| Crystal | Space group | Method | Result |
|---|---|---|---|
| half-Heusler TiNiSb | - | r2SCAN+rVV10 | enthalpy of formation -0.56 eV/atom |
| LiZnSb | P63mc | HSE06+D3 | enthalpy of formation -0.47 eV/atom |
| Cu3(AsO4)2 | P-1 | HSE06 | magnetic moment per atom 0.00 μB per atom |
| HfTaB3 | Cmcm | r2SCAN+rVV10 | enthalpy of formation -0.83 eV/atom |